Computed values

A neutral In interstitial in La4InTe3 in I4/mmm (32-atom cell) was studied in r²SCAN, where its largest displacement magnitude among host-lattice atoms equals 0.424 Å.
The point defect O_i[0] in Ag3AuS2 (silver gold sulfide) in C2/c, #15 (supercell of 24 atoms) was studied in r²SCAN, where its largest displacement magnitude among host-lattice atoms equals 0.702 Å.
Within GGA-PBEsol, the point defect Cu_i[0] in Sr-Cu compound SrCu12 in C2/m, #12 (supercell of 26 atoms) is found to have a largest displacement magnitude among host-lattice atoms of 1.377 Å.
The point defect Li_i[0] in ordered SnSSe0.75Te0.25 in Pm, #6 (supercell of 24 atoms) was studied in r²SCAN+D3(BJ), where its largest displacement magnitude among host-lattice atoms equals 0.215 Å.
The point defect Ta_i[0] in Ba3Sc2TaO9 (barium scandium tantalum oxide) in P-3m1, #164 (supercell of 30 atoms) was studied in r²SCAN, where its largest displacement magnitude among host-lattice atoms equals 0.990 Å.
The point defect P_i[0] in ordered In0.25Al0.75P in P-4m2, #115 (supercell of 64 atoms) was studied in r²SCAN, where its largest displacement magnitude among host-lattice atoms equals 0.993 Å.
The point defect C_i[0] in V-W compound VW in Fd-3m, #227 (supercell of 32 atoms) was studied in r²SCAN, where its largest displacement magnitude among host-lattice atoms equals 0.358 Å.
Within HSE06, the point defect Kr_i[0] in BeZnTe2 (beryllium zinc telluride) in Pmc21, #26 (supercell of 32 atoms) is found to have a largest displacement magnitude among host-lattice atoms of 0.221 Å.
Within r²SCAN, the point defect H_i[0] in CaNi4Sb2 (calcium nickel antimonide) in P42/mnm, #136 (supercell of 28 atoms) is found to have a largest displacement magnitude among host-lattice atoms of 0.097 Å.
Within r²SCAN+rVV10, a neutral Se interstitial in W3MoS7Se in Pm (24-atom cell) (remark: doubtful: the cells may differ in a second way, such as a distortion that only some of them made, so their differences needn't come from the stated change) is found to have a largest displacement magnitude among host-lattice atoms of 1.027 Å.
Within r²SCAN, the point defect V_S[0] (next to 1 Pb and 5 Sn) in PbSn4S5 (lead tin sulfide) in I4, #79 (supercell of 30 atoms) (remark: doubtful: the cells may differ in a second way, such as a distortion that only some of them made, so their differences needn't come from the stated change) is found to have a largest displacement magnitude among host-lattice atoms of 0.564 Å.
Within r²SCAN, the point defect Sb_i[0] in ordered Hf0.25Zr0.75Sb0.5As0.5 in P3m1, #156 (supercell of 32 atoms) is found to have a largest displacement magnitude among host-lattice atoms of 3.220 Å.